{"formula": "TmRhGa", "sg": "Pnma", "xc": "DFT-r2SCAN", "shear modulus [GPa]": 32, "Young's modulus [GPa]": 88}
{"formula": "cerium terbium selenide CeTbSe3", "sg": "R3c, #161", "xc": "DFT-r2SCAN", "density [g/cm³]": 5.79}
{"formula": "Mg5 Se4 Te1", "sg": "I4/mmm, #139", "xc": "DFT-r2SCAN", "electronic permittivity by r2SCAN": 6.11}
{"formula": "TaMnRu2 intermetallic", "sg": "Fm-3m, #225", "case": "(1 1 0) facet", "xc": "DFT-r2SCAN", "work function [eV]": 4.65}
{"formula": "yttrium aluminum nitride YAl4N5", "sg": "R3m, #160", "case": "Va_N^×", "xc": "DFT-r2SCAN", "change of the net moment by a vacancy [μB]": 1}
{"formula": "Ac2 Mg1 N4 Si1(1 0 -1)", "sg": "P21/m, #11", "xc": "HSE06, as a correction to r2SCAN+rVV10", "ionisation energy by HSE06 at the most stable face [eV]": 3.01, "electron affinity by HSE06 [eV]": 0.84}
{"formula": "Ba2Cu intermetallic", "sg": "P-3m1, #164", "xc": "r2SCAN+rVV10", "formation energy [eV per atom]": 0.10}
{"formula": "Se1 Si1 Ti1(0 0 1)", "sg": "P4/nmm, #129", "xc": "DFT-r2SCAN", "surface energy [J/m²]": 0.09}
{"formula": "Zr3Fe5Al", "sg": "C2/m", "xc": "DFT-r2SCAN", "mean energy of a set of vacancies [eV]": 2.75}
{"formula": "calcium cobalt germanide CaCoGe", "sg": "P4/nmm, #129", "case": "(0 0 1) facet, without spin polarization", "xc": "DFT-r2SCAN", "work function [eV]": 2.46}
{"formula": "strontium magnesium selenide Sr2MgSe3", "sg": "Cmc21, #36", "xc": "DFT-HSE06", "calculated least direct gap [eV]": 3.12, "calculated band gap with spin-orbit coupling [eV]": 2.97}
{"formula": "cesium iridium boride CsIr2B2", "sg": "I4/mmm, #139", "xc": "DFT-r2SCAN", "density [g/cm³]": 8.65, "energy above competing phases [meV/atom]": -93, "cohesive energy [eV/atom]": 5.76, "states at Fermi level [per eV per atom]": 0.26}
{"formula": "K6Ta3Ni3Zn4As10", "sg": "P-4m2", "xc": "r2SCAN+rVV10", "magnetic moment [μB per atom]": 0.00}
{"formula": "CeNbC2", "sg": "Pnma", "xc": "DFT-r2SCAN", "formation energy [eV per atom]": -0.49}
{"formula": "arsenic pentoxide (As2O5)", "sg": "C2/c, #15", "xc": "DFT-HSE06", "calculated least direct gap [eV]": 4.24, "calculated band gap with spin-orbit coupling [eV]": 4.01}
{"formula": "cesium telluride (Cs2Te)", "sg": "Pnma, #62", "case": "(0 0 1) facet", "xc": "HSE06, as a correction to r2SCAN+rVV10", "remark": "about 0.8 eV more on a face of like energy", "ionisation energy by HSE06 [eV]": 3.25, "electron affinity by HSE06 at the most stable face [eV]": 0.45}